Simulation summary

## CdZn2O3 (P3m1, trigonal), neutral Zn monovacancy (site 2 of 2), periodic cell with 24 atoms
PBE results
remark: doubtful: the moment doesn't fit the electron count, so bands are partly filled on this k-mesh
net spin moment of the cell: 1.76 μB
largest spin moment on one atom: 0.244 μB

## ScSbSeTe2 (R3m, rhombohedral), isolated sheet, 1 monolayer
PBE+D3(BJ) results
cleavage energy: 0.59 J/m2